Crystal	Symmetry	System	Method	Remark	Result
ordered Cd0.25Zn0.75S0.5Se0.5	No. 6	neutral Se vacancy (next to 4 Zn), simulation box of 32 atoms	HISS	-	calculated widest gap near the Fermi level 2.796 eV; calculated gap between filled and empty levels 2.796 eV
PbSO3	P21/m	(010) surface, 10.6 Å film	revTPSS	doubtful: it includes the strain energy of another functional's geometry	surface energy 0.31 J/m2
Hf5Ga	Cmmm	-	r2SCAN	-	density of states within about 0.2 eV of the Fermi level 0.969 states/eV per atom
Li2CuO2 (lithium cuprate)	No. 12	N substituting for O, sublattice concentration 1/12	r2SCAN+D4	doubtful: it includes the strain energy of another functional's geometry	substitution energy 4.28 eV